Calculations on the (11-20) surface of Sr2NH (R-3m) (13.2 Å film) with PBEsol+D3 yield a computed minimum direct band gap of 1.363 eV.

With r2SCAN, we obtain for rhombohedral CsAcTe$_2$ (R$\bar{3}$m) a computed minimum direct band gap of 2.567 eV.